WO3 in Pm-3m
functional: DFT (r2SCAN)
electronic part of the relative permittivity (εel): 7.84
lowest Γ-point optical vibrational wavenumber: -306 cm⁻¹
maximum phonon frequency ω_max at Γ (with NAC): 927 cm⁻¹
observed: WO3 (P21/c): electronic permittivity 5 (300 K)

Er3CuSiS7 in P6_3
functional: DFT (r2SCAN)
electronic part of the relative permittivity (εel): 6.89
lowest Γ-point optical vibrational wavenumber: 46 cm⁻¹
maximum phonon frequency ω_max at Γ (with NAC): 572 cm⁻¹
average polar-mode frequency ⟨ω⟩: 129 cm⁻¹

CaB2O4 in C2/c
functional: DFT (r2SCAN)
electronic part of the relative permittivity (εel): 2.73
lowest Γ-point optical vibrational wavenumber: 116 cm⁻¹
maximum phonon frequency ω_max at Γ (with NAC): 1606 cm⁻¹

SrBi2Al2O7 in I4/mmm
functional: DFT (r2SCAN)
electronic part of the relative permittivity (εel): 5.51
minimum optical vibrational frequency: -113 cm⁻¹
maximum phonon frequency ω_max at Γ (with NAC): 759 cm⁻¹

sodium tantalate in R3m
functional: DFT (r2SCAN)
electronic part of the relative permittivity (εel): 4.53
minimum optical vibrational frequency: 55 cm⁻¹
maximum phonon frequency ω_max at Γ (with NAC): 876 cm⁻¹
Na vibrational wavenumber (in phase with its own images): 124 cm⁻¹

KCuZnS2 in I-4m2
functional: DFT (r2SCAN)
electronic part of the relative permittivity (εel): 5.04

barium indium tantalate in Fm-3m
functional: DFT (r2SCAN)
electronic part of the relative permittivity (εel): 4.34
lowest Γ-point optical vibrational wavenumber: 68 cm⁻¹
maximum phonon frequency ω_max at Γ (with NAC): 817 cm⁻¹
average polar-mode frequency ⟨ω⟩: 160 cm⁻¹

Cs4MgGe3Cl12 in R3m
functional: DFT (r2SCAN)
electronic part of the relative permittivity (εel): 3.72

InGaI2 in Amm2
functional: DFT (r2SCAN)
electronic part of the relative permittivity (εel): 9.24

barium thiocyanate in Pmn2_1
functional: DFT (r2SCAN)
electronic part of the relative permittivity (εel): 3.02
lowest Γ-point optical vibrational wavenumber: 28 cm⁻¹
maximum phonon frequency ω_max at Γ (with NAC): 2148 cm⁻¹

RbNaZnTe2 in Cccm
functional: DFT (r2SCAN)
electronic part of the relative permittivity (εel): 4.90

cubic perovskite barium metasilicate in Pm-3m
functional: hybrid DFT (HSE06)
electronic part of the relative permittivity (εel): 4.11
lowest Γ-point optical vibrational wavenumber: -70 cm⁻¹
maximum phonon frequency ω_max at Γ (with NAC): 679 cm⁻¹

LiBiSe2 in R-3m
functional: DFT (r2SCAN)
electronic part of the relative permittivity (εel): 10.59
lowest Γ-point optical vibrational wavenumber: 47 cm⁻¹
maximum phonon frequency ω_max at Γ (with NAC): 293 cm⁻¹
average polar-mode frequency ⟨ω⟩: 50 cm⁻¹

2H-SnS2 in P-3m1
functional: DFT (r2SCAN)
electronic part of the relative permittivity (εel): 6.72
observed: electronic permittivity 5.7 (along c, infrared reflectivity)

lanthanum oxybromide in P4/nmm
functional: DFT (r2SCAN)
electronic part of the relative permittivity (εel): 4.41

CsLi4BrCl4 in Amm2
functional: DFT (r2SCAN)
electronic part of the relative permittivity (εel): 2.55
lowest Γ-point optical vibrational wavenumber: 43 cm⁻¹
maximum phonon frequency ω_max at Γ (with NAC): 433 cm⁻¹
average polar-mode frequency ⟨ω⟩: 99 cm⁻¹

PdPtGe2Se2 in P2_1
functional: DFT (r2SCAN)
electronic part of the relative permittivity (εel): 22.49

Na4Ti11O24 in Cmcm
functional: DFT (r2SCAN)
electronic part of the relative permittivity (εel): 4.84
minimum optical vibrational frequency: 32 cm⁻¹
maximum phonon frequency ω_max at Γ (with NAC): 976 cm⁻¹
Na vibrational wavenumber (in phase with its own images): 132 cm⁻¹

NaGaS2 in I-42d
functional: DFT (r2SCAN)
electronic part of the relative permittivity (εel): 4.28
lowest Γ-point optical vibrational wavenumber: 92 cm⁻¹
maximum phonon frequency ω_max at Γ (with NAC): 409 cm⁻¹
average polar-mode frequency ⟨ω⟩: 172 cm⁻¹

HoVO4 in I41/a
functional: DFT (PBEsol)
electronic part of the relative permittivity (εel): 5.13
lowest Γ-point optical vibrational wavenumber: 115 cm⁻¹
maximum phonon frequency ω_max at Γ (with NAC): 902 cm⁻¹
wavenumber span over which the real part of the dielectric function ε1 is negative, within 770 to 1250 cm⁻¹: 94 cm⁻¹

SrY2Si3O10 in P4/mmm
functional: DFT (r2SCAN)
electronic part of the relative permittivity (εel): 3.64
lowest Γ-point optical vibrational wavenumber: 54 cm⁻¹
maximum phonon frequency ω_max at Γ (with NAC): 1046 cm⁻¹
average polar-mode frequency ⟨ω⟩: 91 cm⁻¹

Na3BO3 in Cmc21
functional: DFT (r2SCAN)
electronic part of the relative permittivity (εel): 2.35
minimum optical vibrational frequency: 101 cm⁻¹
maximum phonon frequency ω_max at Γ (with NAC): 1345 cm⁻¹
reciprocal effective permittivity for polarons (1/ε∞ − 1/ε0): 0.281

K2NbO3F in I4mm
functional: DFT (r2SCAN)
electronic part of the relative permittivity (εel): 3.47

Li2Pb2Te3 in R-3m
functional: DFT (r2SCAN)
electronic part of the relative permittivity (εel): 11.53
lowest Γ-point optical vibrational wavenumber: 39 cm⁻¹
maximum phonon frequency ω_max at Γ (with NAC): 324 cm⁻¹
average polar-mode frequency ⟨ω⟩: 43 cm⁻¹